DFT results

When MoO2Cl2 adsorbed on a full inhibitor layer of 3-hexyne (bound by hexyne → C6H9* + ½ H2; 2.7 per nm²), less one molecule per cell, on clean Cu(111) (lateral cell area 1.48 nm², under 10 Pa of gas) is calculated with transition-state theory on rev-vdW-DF2//r2SCAN+rVV10 (remark: not checked against measurements; with estimated vibrations), the log10 of the equilibrium fractional coverage of the molecular (non-dissociated) precursor state at 400 °C, ignoring its reactions is -5.0. When loss of F⁻ from gaseous CFBr$_{2}$I⁻ to give CBr$_{2}$I is calculated with ωB97M-V//ωB97X-D3(BJ) (remark: not checked against measurements), the dissociation energy at 0 K is 2.76 eV. We ran r2SCAN+rVV10 on the reaction [C6H13S]* + Ru(tmm)(CO)3 → [C6H13S]Ru(tmm)(CO)2* + CO (Ru(tmm)(CO)3 = tricarbonyl(trimethylenemethane)ruthenium) at a full inhibitor layer of hexanethiol (bound by HexSH → C6H13S* + ½ H2; 5.7 per nm²), less one molecule per cell, on clean Ru(0001) (cell footprint 1.57 nm²) (remark: not checked against measurements; from a constrained structure, not a true saddle) and found that its transition-state energy relative to the separated reactants is 1.88 eV and its reaction barrier from the adsorbed state is 2.46 eV. We ran r2SCAN+rVV10 on a free-standing (112) slab of tetragonal (P42/nmc) Hf$_{0.5}$Zr$_{0.5}$O$_{2}$ with 8 cation layers (indexing cell: 3.6 × 3.6 × 5.2 Å, cation order: alternating Hf/Zr planes, H$_{2}$O coverage: 3 per 37 Å² cell on each face) (remark: not checked against measurements; it may have no barrier to the lower form; only metastable) and found that its surface stress along the 5.06 Å cell edge (tensile positive) is -1.38 N/m, its surface stress component perpendicular to the 5.06 Å axis (positive in tension) is 1.09 N/m and its magnitude of the shear component of the surface stress along the 5.06 Å axis is 0.03 N/m.